Simulation summary

Q: What does harmonic transition-state theory on optB88-vdW//rev-vdW-DF2 give for the surface reaction CHCC_ads → CH_ads + C2_ads over Ru(0001) (remark: the same calculation in rev-vdW-DF2 missed its lab check on barriers)?
A: The 200 °C forward rate constant, log10(k/s⁻¹) is 2.3, the 300 °C forward rate constant, log10(k/s⁻¹) is 4.1, the 400 °C forward rate constant, log10(k/s⁻¹) is 5.4 and the log10 k_b (s⁻¹ per site, unit coverages) at 300 °C is 2.2.

Q: What does r2SCAN ΔSCF give for a Zn atom (neighbours O at 1.82, 1.91, 1.99 and 2.25 Å; nearest metal Zn at 2.88 Å; 2.77 Å from the defect) at interstitial H (charge +1; as a hydroxyl; nearest metals Zn at 2.6 Å, In at 2.7 Å, Zn at 2.8 Å, In at 2.9 Å and In at 3.2 Å) in a-InZnO (In:Zn = 5:1) (remark: not checked against measurements; a learned potential made the glass; without the cell's charged background, about 0.2 eV higher per unit of positive charge)?
A: The Zn 2p core-level binding energy shift relative to the Zn average in the defect-free film is 0.57 eV.